First-principles data

- Co3Ga7 (Im-3m): r2SCAN volumetric mass density 7.52 g/cc, ΔE vs. competing phases 105 meV per atom, E_coh 3.50 eV atom⁻¹, DOS at E_F 0.43 per eV per atom
- (100) NaMgCuSi surface (Pmn2_1): r2SCAN specific surface energy 0.37 J/m²
- ScHfFe3Al (P6_3mc): r2SCAN shear modulus 81 GPa, E-modulus 198 GPa
- AgMgPO4·H2O (Pc): r2SCAN self-trapping energy E_ST of a hole 0.87 eV, ε_STH − ε_VBM 2.17 eV
- (130) Sr8Sb5Br surface (I-4): r2SCAN+rVV10 specific surface energy 0.67 J/m²
- Ga2Ge2O7 (P2/m): derived from a search for surface states (r2SCAN) (remark: may differ on a face or cut of like energy) surface-to-bulk band gap ratio (semilocal DFT) 52 %
- CaAlBO4 (I-4): r2SCAN formation enthalpy -3.10 eV atom⁻¹
- (100) pyrite-type palladium diarsenide surface: r2SCAN (remark: on (100), S next to Pd, H to As) dissociation barrier of adsorbed H2S (r2SCAN) 0.32 eV, E_TS for H2S dissociation in r2SCAN -0.08 eV, E_ads(dissociated H2S, adjacent fragments, r2SCAN) -0.22 eV
- (001) Bi2MgTe4 surface (C2/m): r2SCAN+rVV10 specific surface energy 0.39 J/m²
- Zr5Ta4C5N4 (I4/mmm), (001) surface: r2SCAN workfunction 2.89 eV
- pyrochlore-type scandium disilicate: r2SCAN volumetric mass density 4.28 g/cc, ΔE vs. competing phases 68 meV per atom, E_coh 6.76 eV atom⁻¹ [experimental value: density 4.28 g/cm³ (pyrochlore)]
- ScTi2O4 (Cmmm): PBEsol formation enthalpy -2.96 eV atom⁻¹
- MnCoAl2 (I4/mmm): r2SCAN calculated band gap 0.00 eV
- Mg11V10O21 (C2/m): r2SCAN volumetric mass density 4.58 g/cc, ΔE vs. competing phases 30 meV per atom, E_coh 5.59 eV atom⁻¹
- (10-12) Ag2PbTe3 surface (P-3m1): RPBE (remark: on (10−12), nearest to Te) final-state energy E_FS for O2 dissociation (adjacent fragments, RPBE) -2.03 eV
- Si30BC28N (P3), temperature: 300, carriers: electrons, doping: 19: r2SCAN longitudinal elastic constant supplied to AMSET 490 GPa
- (10-14) Zr2CO surface (R-3m): r2SCAN (remark: on (10−14), N next to Zr, H to C and Zr) dissociation barrier of adsorbed NH3 (r2SCAN) 0.81 eV, E_TS for NH3 dissociation in r2SCAN -0.2 eV
- PbSiO4 (I4_1/amd): r2SCAN+rVV10 bulk modulus B 173 GPa
- Sc2InN (P6_3/mmc): r2SCAN bulk modulus B 108 GPa
- (150) NbNiB surface (Cmcm), nonmagnetic calculation: r2SCAN workfunction 4.49 eV
- Zr3Si2C2 (P-3m1): PBEsol mean atomic volume 15.5 Å3/atom
- Nd2Ni2Sn (Immm): PBEsol bulk modulus B 88 GPa
- IrPS (P213): r2SCAN+rVV10 shear modulus 141 GPa, E-modulus 346 GPa
- (021) CaSn2Bi surface (Cmcm): r2SCAN+rVV10 specific surface energy 0.58 J/m²
- LiCuO2 (C2/m): HSEsol formation enthalpy -1.12 eV atom⁻¹
- (30-1) Ca3Y2GeS4 surface (C2/m): r2SCAN specific surface energy 0.60 J/m²
- Sr2Ca5Zn2As2Se6 (P3m1): r2SCAN+rVV10 shear modulus 27 GPa, E-modulus 69 GPa
- Lu5MgAl5SiO18 (P-1): r2SCAN net spin moment 0.00 μB/atom
- Ti16Ge8O47Se (P1): HSE06 calculated minimum direct band gap 4.26 eV, calculated electronic band gap E_g with SOC included 4.26 eV
- SrAgAs (P6_3/mmc): r2SCANh formation enthalpy -0.95 eV atom⁻¹
- HgF2·H2O (Pcca): r2SCAN+rVV10 volumetric mass density 6.96 g/cc, ΔE vs. competing phases 41 meV per atom, E_coh 3.00 eV atom⁻¹
- K3B9C19N4 (R3m): r2SCAN shear modulus 66 GPa, E-modulus 164 GPa